Calculated properties

Crystal, Space group, Functional, Remark, "Energy of mixing ΔE_mix (reference states: Bi₂Se₃ and Sb₂Se₃, both in space group P3̄m1) [meV atom⁻¹]"
Bi4Sb2Se9, C2/m, N12, doubtful: it includes the strain energy of another functional's geometry, -3.404